Simulation summary

Ti4Nb3C3N4 (space group I4mm) was studied in MACE-MPA-0 (machine-learned potential), where its second-order elastic constant C44 equals 136.5 GPa and its ν_H equals 0.259.
Within SevenNet-0 (machine-learned potential), Sc6PtS2 (scandium platinum sulfide) (space group P-62m) is found to have a second-order elastic constant C44 of 36.58 GPa, a ν_H of 0.363, a longitudinal wave velocity of the polycrystalline aggregate of 5.328 km s⁻¹, a speed of sound (shear waves, polycrystal) of 2.473 km s⁻¹ and a Debye characteristic temperature from elastic data of 312.2 K.
Within PET-OMat-S (machine-learned potential), the Pt-Al compound Pt8Al (space group I4/mmm) is found to have a second-order elastic constant C44 of 80.31 GPa, a ν_H of 0.389, a longitudinal wave velocity of the polycrystalline aggregate of 3.995 km s⁻¹, a speed of sound (shear waves, polycrystal) of 1.702 km s⁻¹ and a Debye characteristic temperature from elastic data of 230.4 K.
Within MACE-MPA-0 (machine-learned potential), Sr3Ta2TiO9 (space group P-3m1) is found to have a second-order elastic constant C44 of 97.36 GPa and a ν_H of 0.294.
Within PET-OMat-S (machine-learned potential), the Zr-Zn-Al compound Zr2ZnAl (space group I4/mmm) is found to have a second-order elastic constant C44 of 80.44 GPa, a ν_H of 0.328, a longitudinal wave velocity of the polycrystalline aggregate of 4.982 km s⁻¹, a speed of sound (shear waves, polycrystal) of 2.518 km s⁻¹ and a Debye characteristic temperature from elastic data of 315.1 K.
Within MACE-MPA-0 (machine-learned potential), the Sc-Pd-Ag compound ScPd5Ag2 (space group I4/mmm) is found to have a second-order elastic constant C44 of 61.02 GPa, a ν_H of 0.338, a longitudinal wave velocity of the polycrystalline aggregate of 4.178 km s⁻¹, a speed of sound (shear waves, polycrystal) of 2.066 km s⁻¹ and a Debye characteristic temperature from elastic data of 271.3 K.
Rh4PtAl5 (space group P4/mmm) was studied in PET-OMat-S (machine-learned potential), where its second-order elastic constant C44 equals 99.75 GPa, its ν_H equals 0.354, its longitudinal wave velocity of the polycrystalline aggregate equals 5.473 km s⁻¹, its speed of sound (shear waves, polycrystal) equals 2.600 km s⁻¹ and its Debye characteristic temperature from elastic data equals 363.3 K.
Within PET-OMat-S (machine-learned potential), the Pt-Pd compound Pt3Pd2 (space group I4/mmm) is found to have a second-order elastic constant C44 of 62.43 GPa, a ν_H of 0.406, a longitudinal wave velocity of the polycrystalline aggregate of 3.950 km s⁻¹, a speed of sound (shear waves, polycrystal) of 1.575 km s⁻¹ and a Debye characteristic temperature from elastic data of 213.3 K.
Within PET-MAD-S 1.6 (machine-learned potential), the Ba-Ga-Al-Sn compound Ba5Ga2Al3Sn (space group P-6m2) is found to have a second-order elastic constant C44 of 22.13 GPa and a ν_H of 0.224.
the Mn-Fe-Co compound Mn2Fe5Co (space group I4mm) was studied in PET-OMat-S (machine-learned potential), where its second-order elastic constant C44 equals 115.6 GPa, its ν_H equals 0.270, its longitudinal wave velocity of the polycrystalline aggregate equals 5.757 km s⁻¹, its speed of sound (shear waves, polycrystal) equals 3.230 km s⁻¹ and its Debye characteristic temperature from elastic data equals 477.8 K.
HfTiN2 (space group I41/amd) was studied in PET-OMat-S (machine-learned potential), where its second-order elastic constant C44 equals 110.6 GPa, its ν_H equals 0.278, its longitudinal wave velocity of the polycrystalline aggregate equals 6.666 km s⁻¹, its speed of sound (shear waves, polycrystal) equals 3.698 km s⁻¹ and its Debye characteristic temperature from elastic data equals 555.4 K.
Within PET-OMAD-S (machine-learned potential), BaMoSbO6 (space group P312) is found to have a second-order elastic constant C44 of 29.45 GPa, a ν_H of 0.337, a longitudinal wave velocity of the polycrystalline aggregate of 4.634 km s⁻¹, a speed of sound (shear waves, polycrystal) of 2.296 km s⁻¹ and a Debye characteristic temperature from elastic data of 306.0 K.